DFT results

At the PBEsol level, Zr4Cr3N7 in C2/m, #12 shows a mean density of states in a window of roughly ±0.4 eV centred on EF of 0.356 states/eV per atom, a spin polarization ratio near the Fermi energy of 1.49 % and a largest single-site spin moment (m_max) of 2.586 Bohr magnetons.

At the vdW-DF-cx level, ordered Sn0.375Ge0.625 in Pm, #6 (at 2 GPa) shows a mean density of states in a window of roughly ±0.4 eV centred on EF of 0.073 states/eV per atom.

At the PBEsol level, ordered K0.75Na0.25Pb2 in P3m1, #156 shows a mean density of states in a window of roughly ±0.4 eV centred on EF of 0.427 states/eV per atom.

At the r2SCAN+rVV10 level, RhBi2 in P2_1/c, #14 shows a mean density of states in a window of roughly ±0.4 eV centred on EF of 0.295 states/eV per atom.

At the PBE level, CuPt-ordered GaAs0.5Sb0.5 shows a mean density of states in a window of roughly ±0.4 eV centred on EF of 0.060 states/eV per atom.

At the PBE level, β-BiPd shows a mean density of states in a window of roughly ±0.4 eV centred on EF of 0.470 states/eV per atom.

At the revPBE level, Au3CuSn4 in Pmma (+2% uniaxial strain along [001]) shows a mean density of states in a window of roughly ±0.4 eV centred on EF of 0.361 states/eV per atom.

At the PBE level, BaHfNi4Al6 in P6/mmm, #191 (-2.4% biaxial strain in the (0001) plane) shows a mean density of states in a window of roughly ±0.4 eV centred on EF of 0.549 states/eV per atom.

According to PBE, Zr4RuPt3Si4 in Pm, #6 (+3% uniaxial strain along [010], other dimensions held) has a mean density of states in a window of roughly ±0.4 eV centred on EF of 0.541 states/eV per atom, an E_strain of 12.23 meV per atom and a uniaxial stress σ (positive in tension) of 7.657 GPa.

According to LDA, Ru2Ir2Cu3Al7 in P4mm, #99 has a mean density of states in a window of roughly ±0.4 eV centred on EF of 0.283 states/eV per atom.

According to r2SCAN+rVV10, Sn3Mo3C4Ge2 in P3m1, #156 (remark: doubtful: the average over energy may be far from the value at the Fermi level itself, and can even change the other way) has a mean density of states in a window of roughly ±0.4 eV centred on EF of 0.348 states/eV per atom.

According to PBE+D3(BJ), CuGaO2 in P3m1, #156 (+1% biaxial strain in the (0001) plane, other dimensions held) has a mean density of states in a window of roughly ±0.4 eV centred on EF of 0.399 states/eV per atom, a spin polarization ratio near the Fermi energy of -19.06 % and a largest single-site spin moment (m_max) of 0.278 Bohr magnetons.

According to r2SCAN, TiMoS5 in Pmn2_1, #31 has a mean density of states in a window of roughly ±0.4 eV centred on EF of 0.384 states/eV per atom.

According to r2SCAN+rVV10, NbW2MoS8 in Pmm2, #25 (-1% biaxial strain in the (010) plane) has a mean density of states in a window of roughly ±0.4 eV centred on EF of 0.219 states/eV per atom.

At the LDA level, Ge11C in Cm, #8 shows a mean density of states in a window of roughly ±0.4 eV centred on EF of 0.099 states/eV per atom.

At the r2SCAN level, Ta2CN in P-6m2, #187 shows a mean density of states in a window of roughly ±0.4 eV centred on EF of 0.486 states/eV per atom and a total energy minus that of the Imm2 configuration in which 62% of pairs are unlike of -6.641 meV per atom.

At the PBE level, ordered W0.5Mo0.5N in Amm2, #38 shows a mean density of states in a window of roughly ±0.4 eV centred on EF of 0.544 states/eV per atom and a total energy minus that of the P-6m2 configuration in which 25% of pairs are unlike of 3.303 meV per atom.

According to PBEsol, Cu3S2Se in P-6m2, #187 (+1.2% uniaxial strain along [0001]) has a mean density of states in a window of roughly ±0.4 eV centred on EF of 0.303 states/eV per atom and an E_strain of 0.734 meV per atom.

According to r2SCAN+SOC, Hf3W3C5 in Cm, #8 has a mean density of states in a window of roughly ±0.4 eV centred on EF of 0.348 states/eV per atom.

According to PBEsol, PtNi7Si4 in Pmm2, #25 has a mean density of states in a window of roughly ±0.4 eV centred on EF of 0.524 states/eV per atom.

According to rev-vdW-DF2, Mg3Cu2O4Cl2 in I4/mmm, #139 has a mean density of states in a window of roughly ±0.4 eV centred on EF of 0.150 states/eV per atom.

At the PBE level, ordered Zr0.125Ti0.875Si in Amm2, #38 (-0.8% biaxial strain in the (100) plane) shows a mean density of states in a window of roughly ±0.4 eV centred on EF of 0.580 states/eV per atom.

At the PBEsol level, ZrVP in Pnma, #62 (-1.5% biaxial strain in the (100) plane, other dimensions held) shows a mean density of states in a window of roughly ±0.4 eV centred on EF of 0.486 states/eV per atom, an E_strain of 10.20 meV per atom and an average in-plane stress (tensile positive) of -7.131 GPa.

According to PBE, NbTi3O8 in C2/m, #12 (+0.75% biaxial strain in the (001) plane) (remark: doubtful) has a mean density of states in a window of roughly ±0.4 eV centred on EF of 0.360 states/eV per atom and a spin polarization ratio near the Fermi energy of 27.08 %.